IrCo4Al7 (Pmmm), +0.5% biaxial strain parallel to (001) by PET-OMat-S (machine-learned potential) → volume 15.0 A^3/atom
Sr2ZrNbO6 (I4/m) by DFT (LDA) (remark: doubtful: it includes the strain energy of another functional's geometry) → energy difference ΔE with respect to the P4/mmm phase -26.29 meV/atom
ReSTe (R3m) by LDA+SOC → calculated energy band gap 0.00 eV
ScBi2AlO6 (R3) by DFT-PBE → volume 12.8 A^3/atom